Computed values

DFT (r2SCAN) predicts that a neutral vacancy on the As sublattice (V_As) (next to 2 Cd and 6 Zn) in CsCdZn3As3 (space group Pmm2) (32-atom cell, from the pure elements) has a formation energy E_f of 1.43 eV.
r2SCAN+SOC gives a neutral vacancy on the Ti sublattice (V_Ti) in Ti2WMoTe8 (space group P-6m2) (48-atom cell, from the pure elements) (remark: doubtful: it includes the strain energy of another functional's geometry) a formation energy E_f of 2.98 eV.
DFT-PBEsol predicts that a neutral Pt antisite on the Ga site (Pt_Ga) (site 3 of 3) in Y2Pt3CuGa4 (space group P-4m2) (30-atom cell, from the pure elements) (remark: doubtful: it relaxed to a cell whose proportions differ from the given one's by over 8%) has a formation energy E_f of 0.65 eV.
r2SCAN+rVV10 predicts that a neutral vacancy on the Cl sublattice (V_Cl) in Y3O4Cl (space group Cmcm) (32-atom cell, from the pure elements) has a formation energy E_f of 5.00 eV.
vdW-DF gives a neutral vacancy on the N sublattice (V_N) (next to 3 In and 3 Sc) in ScIn2AlN4 (space group R-3m) (32-atom cell, from the pure elements) (remark: doubtful: it includes the strain energy of another functional's geometry) a formation energy E_f of 3.05 eV.
SevenNet-0 (machine-learned potential) gives a neutral Mg vacancy (14-fold site) in Mg4Pt2PdAu (space group R-3m) (32-atom cell, from the pure elements) a formation energy E_f of 2.19 eV.
MACE-MPA-0 (machine-learned potential) predicts that a neutral vacancy on the As sublattice (V_As) (next to 4 Ga) in In3Ga2As2Sb3 (space group Imm2) (30-atom cell, from the pure elements) has a formation energy E_f of 2.27 eV.
DFT (LDA) gives a neutral Sb vacancy in B3PAsSb (space group Cm) (36-atom cell, from the pure elements) (remark: doubtful: it includes the strain energy of another functional's geometry) a formation energy E_f of 4.72 eV.
DFT (LDA) predicts that a neutral B interstitial in MgAu2Sn (space group P4/mmm) (32-atom cell, from the pure elements) (remark: doubtful: it includes the strain energy of another functional's geometry) has a formation energy E_f of 2.10 eV.
optPBE-vdW predicts that a neutral vacancy on the Pt sublattice (V_Pt) (site 3 of 5) in MoCoPt14 (space group P4/mmm) (32-atom cell, from the pure elements) (remark: doubtful: it includes the strain energy of another functional's geometry) has a formation energy E_f of 1.24 eV.
MACE-MPA-0 (machine-learned potential) gives the neutral H interstitial (H_i) in ordered InAs0.4Sb0.6 (space group Cm) (30-atom cell, from the pure elements) a formation energy E_f of 0.99 eV.
DFT-PBEsol gives a neutral Ca vacancy (next to 11 Au and 5 Sn) in Ca3Au8Sn3 (space group P-1) (28-atom cell, from the pure elements) a formation energy E_f of 3.20 eV.
SevenNet-0 (machine-learned potential) gives a neutral vacancy on the In sublattice (V_In) (site 3 of 7) in In7GaPAs7 (space group P1) (32-atom cell, from the pure elements) a formation energy E_f of 1.83 eV.
PET-MAD-S 1.6 (machine-learned potential) predicts that a neutral vacancy on the Ta sublattice (V_Ta) (next to 3 Mo and 11 Ta) in Ta7Mo (space group R-3m) (32-atom cell, Mo-rich) has a formation energy E_f of 3.86 eV.
optB88-vdW gives a neutral H interstitial in P (space group Amm2) (24-atom cell, from the pure elements) (remark: doubtful: it includes the strain energy of another functional's geometry) a formation energy E_f of 0.57 eV.
HSE06+D3(BJ) predicts that a neutral vacancy on the Se sublattice (V_Se) (site 1 of 5) in InGa5Se5S (space group Cm) (36-atom cell, from the pure elements) (remark: doubtful: it includes the strain energy of another functional's geometry) has a formation energy E_f of 3.52 eV.
SevenNet-0+D3(BJ) (machine-learned potential) predicts that a neutral vacancy on the Se sublattice (V_Se) (site 2 of 4) in a sheet of ordered In0.25Ga0.75Se (32-atom cell, from the pure elements) has a formation energy E_f of 2.14 eV.
BEEF-vdW gives the neutral C interstitial (C_i) in GdPd2O4 (space group I41/a) (28-atom cell, from the pure elements) (remark: doubtful: it includes the strain energy of another functional's geometry) a formation energy E_f of 2.64 eV.
DFT-PBEsol predicts that a neutral Ag antisite on the Pd site (Ag_Pd) (next to 2 Ag and 10 Pd) in Pd7Ag (space group Fm-3m) (32-atom cell, Pd-rich) has a formation energy E_f of -0.01 eV.
hybrid DFT (HSE06) gives a neutral vacancy on the F sublattice (V_F) (site 1 of 3) in a sheet of MgSb2F8 (33-atom cell, from the pure elements) (remark: doubtful: it includes the strain energy of another functional's geometry) a formation energy E_f of 4.75 eV.
hybrid DFT (HSE06) gives a neutral Hf vacancy (site 2 of 2) in MgHf4S8 (space group C2/m) (26-atom cell, from the pure elements) (remark: doubtful: it includes the strain energy of another functional's geometry) a formation energy E_f of 2.84 eV.
DFT-PBEsol gives a neutral Ta antisite on the Ni site (Ta_Ni) in Ta2Pd9Ni (space group P4/mmm) (48-atom cell, from the pure elements) a formation energy E_f of -1.21 eV.
MACE-MPA-0 (machine-learned potential) predicts that a neutral O interstitial in Sn2GeSi (space group Cm) (24-atom cell, from the pure elements) has a formation energy E_f of -2.25 eV.
OFR2 predicts that a neutral vacancy on the Sc sublattice (V_Sc) (site 4 of 4) in ordered Sc0.625In0.375N (space group Fmm2) (32-atom cell, from the pure elements) (remark: doubtful: it includes the strain energy of another functional's geometry) has a formation energy E_f of 9.15 eV.
DFT-PBEsol predicts that a neutral Ga-on-Zn antisite (site 1 of 2) in Zn3GaO4 (space group I-42m) (32-atom cell, from the pure elements) has a formation energy E_f of 0.90 eV.
PET-OMat-S (machine-learned potential) gives the neutral H interstitial (H_i) in YIr4Ge6 (space group I-42m) (33-atom cell, from the pure elements) a formation energy E_f of 0.59 eV.
DFT (r2SCAN) gives a neutral Zr vacancy (site 2 of 2) in Hf3Zr2N5 (space group Cm) (30-atom cell, from the pure elements) (remark: doubtful: it includes the strain energy of another functional's geometry) a formation energy E_f of 3.09 eV.
SevenNet-0 (machine-learned potential) predicts that a neutral Al antisite on the Cu site (Al_Cu) (site 2 of 4) in Ag2Cu2Al (space group P3m1) (40-atom cell, from the pure elements) has a formation energy E_f of -0.24 eV.
DFT-PBEsol predicts that a neutral Se antisite on the Pb site (Se_Pb) (site 2 of 2) in Pb6SSe3Te2 (space group C2/m) (36-atom cell, from the pure elements) (remark: doubtful) has a formation energy E_f of 1.69 eV.
r2SCAN+D4 gives a neutral C antisite on the N site (C_N) in C3N (space group Cmmm) (32-atom cell, C-rich) (remark: doubtful) a formation energy E_f of 3.24 eV.
PET-OMAD-S (machine-learned potential) predicts that a neutral Al vacancy in InGa2AlSb4 (space group P-42m) (32-atom cell, from the pure elements) has a formation energy E_f of 1.93 eV.
hybrid DFT (HSE06) predicts that a neutral Al-on-B antisite in GaAlBN3 (space group Cc) (36-atom cell, from the pure elements) has a formation energy E_f of -0.76 eV.